Pd_5 on clean Ti-terminated TiN(111), lowest form found, unreacted with the surface | RPBE (remark: the same calculation in r2SCAN+rVV10 missed its lab check; a larger cell may hold a lower, longer shape; the program warned about an electronic state; the slab's magnetism may be an artefact) | E<sub>b</sub> = [n E<sub>adatom</sub>/slab − E<sub>cluster</sub>/slab − (n − 1) E<sub>slab</sub>]/n: 0.11 eV | adatom detachment energy (one atom, final state an isolated adatom): 0.14 eV
Ru2/Si<sub>0.5</sub>Ge<sub>0.5</sub>(100)-(2×1):H (one H per surface dimer atom), lowest form found, including any reaction with the surface | r²SCAN+rVV10 (remark: this method missed its lab check; an atom lies within the surface; it reacts with the surface, and a lower structure may well be missing) | E<sub>b</sub> = [n E<sub>adatom</sub>/slab − E<sub>cluster</sub>/slab − (n − 1) E<sub>slab</sub>]/n: 0.43 eV | energy per atom relative to the bulk metal: 2.12 eV | average energy per atom needed to remove all atoms of the cluster from the surface to vacuum as free atoms: 4.55 eV
adsorbed Ta cluster of size n = 3 on Ru(0001), lowest form found, unreacted with the surface | RPBE (remark: the same calculation in r2SCAN+rVV10 missed its lab check) | E<sub>b</sub> = [n E<sub>adatom</sub>/slab − E<sub>cluster</sub>/slab − (n − 1) E<sub>slab</sub>]/n: -0.08 eV | adatom detachment energy (one atom, final state an isolated adatom): -0.05 eV | energy per atom relative to the bulk metal: 0.34 eV | average energy per atom needed to remove all atoms of the cluster from the surface to vacuum as free atoms: 7.13 eV
a 3-atom Cu cluster on bare RuAl(110), lowest form found, unreacted with the surface | r²SCAN+rVV10 (remark: this method missed its lab check; the program warned about an electronic state; the slab's magnetism may be an artefact) | E<sub>b</sub> = [n E<sub>adatom</sub>/slab − E<sub>cluster</sub>/slab − (n − 1) E<sub>slab</sub>]/n: 0.23 eV | adatom detachment energy (one atom, final state an isolated adatom): 0.40 eV | energy per atom relative to the bulk metal: 0.43 eV | average energy per atom needed to remove all atoms of the cluster from the surface to vacuum as free atoms: 3.71 eV
adsorbed Au cluster of size n = 3 on Mo(110), lowest form found, unreacted with the surface | RPBE (remark: the same calculation in r2SCAN+rVV10 missed its lab check) | E<sub>b</sub> = [n E<sub>adatom</sub>/slab − E<sub>cluster</sub>/slab − (n − 1) E<sub>slab</sub>]/n: -0.04 eV | adatom detachment energy (one atom, final state an isolated adatom): -0.09 eV | energy per atom relative to the bulk metal: -0.65 eV | average energy per atom needed to remove all atoms of the cluster from the surface to vacuum as free atoms: 3.11 eV
Ru_2 supported on Ge(100)(2×1)-H, two H per dimer (one on each dimer atom), lowest form found, including any reaction with the surface | rev-vdW-DF2 (remark: the same calculation in r2SCAN+rVV10 missed its lab check; may include a change of the surface itself; it reacts with the surface, and a lower structure may well be missing) | E<sub>b</sub> = [n E<sub>adatom</sub>/slab − E<sub>cluster</sub>/slab − (n − 1) E<sub>slab</sub>]/n: 0.27 eV | energy per atom relative to the bulk metal: 1.92 eV | average energy per atom needed to remove all atoms of the cluster from the surface to vacuum as free atoms: 5.24 eV
a 6-atom Mo cluster on Cu(100), lowest form found, unreacted with the surface | PBEsol (remark: the same calculation in r2SCAN+rVV10 missed its lab check) | E<sub>b</sub> = [n E<sub>adatom</sub>/slab − E<sub>cluster</sub>/slab − (n − 1) E<sub>slab</sub>]/n: 2.33 eV | energy per atom relative to the bulk metal: 1.63 eV | average energy per atom needed to remove all atoms of the cluster from the surface to vacuum as free atoms: 5.49 eV | reaction energy for dissociation into adsorbed fragments of 4 and 2 atoms: 1.75 eV | reaction energy for dissociation into adsorbed fragments of 3 and 3 atoms: 2.70 eV
adsorbed antimony cluster of 3 atoms on clean GaN(10-10), lowest form found, unreacted with the surface | PBEsol (remark: the same calculation in r2SCAN+rVV10 missed its lab check) | E<sub>b</sub> = [n E<sub>adatom</sub>/slab − E<sub>cluster</sub>/slab − (n − 1) E<sub>slab</sub>]/n: 0.79 eV | adatom detachment energy (one atom, final state an isolated adatom): 0.64 eV | average energy per atom needed to remove all atoms of the cluster from the surface to vacuum as free atoms: 3.21 eV
Pd_4 on clean tetragonal W<sub>2</sub>N(001) (β-Mo<sub>2</sub>N structure), lowest form found, unreacted with the surface | PBEsol (remark: the same calculation in r2SCAN+rVV10 missed its lab check; the surface is metastable, as it has a lower form) | E<sub>b</sub> = [n E<sub>adatom</sub>/slab − E<sub>cluster</sub>/slab − (n − 1) E<sub>slab</sub>]/n: -0.13 eV | energy per atom relative to the bulk metal: -0.27 eV | average energy per atom needed to remove all atoms of the cluster from the surface to vacuum as free atoms: 4.71 eV
adsorbed tantalum cluster of 3 atoms on clean TaC(100), lowest form found, unreacted with the surface | r²SCAN+rVV10 (remark: this method missed its lab check; rests on an intact structure that is metastable against reacting with the surface) | E<sub>b</sub> = [n E<sub>adatom</sub>/slab − E<sub>cluster</sub>/slab − (n − 1) E<sub>slab</sub>]/n: 1.18 eV | adatom detachment energy (one atom, final state an isolated adatom): 1.66 eV | energy per atom relative to the bulk metal: 1.90 eV | average energy per atom needed to remove all atoms of the cluster from the surface to vacuum as free atoms: 6.41 eV
W_2 supported on Si(100)(2×1)-F, two F per dimer (one on each dimer atom), lowest form found, including any reaction with the surface | r²SCAN+rVV10 (remark: this method missed its lab check; an atom lies within the surface; it reacts with the surface, and a lower structure may well be missing) | E<sub>b</sub> = [n E<sub>adatom</sub>/slab − E<sub>cluster</sub>/slab − (n − 1) E<sub>slab</sub>]/n: 0.89 eV | energy per atom relative to the bulk metal: 2.86 eV | average energy per atom needed to remove all atoms of the cluster from the surface to vacuum as free atoms: 5.49 eV
Bi 6-mer on monolayer hexagonal BN, lowest form found, unreacted with the surface | r²SCAN+rVV10 (remark: this method missed its lab check) | E<sub>b</sub> = [n E<sub>adatom</sub>/slab − E<sub>cluster</sub>/slab − (n − 1) E<sub>slab</sub>]/n: 1.87 eV | average energy per atom needed to remove all atoms of the cluster from the surface to vacuum as free atoms: 2.05 eV | reaction energy for dissociation into adsorbed fragments of 4 and 2 atoms: 1.35 eV | reaction energy for dissociation into adsorbed fragments of 3 and 3 atoms: 2.50 eV
2-atom Mo cluster on bare bixbyite In2O3(111), lowest form found, including any reaction with the surface | PBEsol (remark: the same calculation in r2SCAN+rVV10 missed its lab check; it reacts with the surface, and a lower structure may well be missing) | E<sub>b</sub> = [n E<sub>adatom</sub>/slab − E<sub>cluster</sub>/slab − (n − 1) E<sub>slab</sub>]/n: -0.31 eV | energy per atom relative to the bulk metal: 0.95 eV | average energy per atom needed to remove all atoms of the cluster from the surface to vacuum as free atoms: 6.17 eV
4-atom Al cluster on bare β-Si<sub>3</sub>N<sub>4</sub>(0001), lowest form found, unreacted with the surface | r²SCAN+rVV10 (remark: this method missed its lab check; the program warned about an electronic state; the surface is metastable, as it has a lower form) | E<sub>b</sub> = [n E<sub>adatom</sub>/slab − E<sub>cluster</sub>/slab − (n − 1) E<sub>slab</sub>]/n: -0.67 eV | adatom detachment energy (one atom, final state an isolated adatom): -1.30 eV
supported W2 cluster on CH<sub>3</sub>-modified SiO<sub>2</sub>(101) (α-cristobalite phase, Si-CH<sub>3</sub> density 4.9 nm⁻²), lowest form found, unreacted with the surface | HSE06+D3(BJ)//r²SCAN+rVV10 (remark: the same calculation in r2SCAN+rVV10 missed its lab check; rests on an intact structure that is metastable against reacting with the surface) | E<sub>b</sub> = [n E<sub>adatom</sub>/slab − E<sub>cluster</sub>/slab − (n − 1) E<sub>slab</sub>]/n: 1.72 eV | adatom detachment energy (one atom, final state an isolated adatom): 3.44 eV
adsorbed Rh 3-mer on clean rutile-type TiO<sub>2</sub>(110), lowest form found, unreacted with the surface | rev-vdW-DF2 (remark: the same calculation in r2SCAN+rVV10 missed its lab check; depends on the slab's thickness) | E<sub>b</sub> = [n E<sub>adatom</sub>/slab − E<sub>cluster</sub>/slab − (n − 1) E<sub>slab</sub>]/n: 0.84 eV | adatom detachment energy (one atom, final state an isolated adatom): 1.11 eV | energy per atom relative to the bulk metal: 2.43 eV | average energy per atom needed to remove all atoms of the cluster from the surface to vacuum as free atoms: 3.68 eV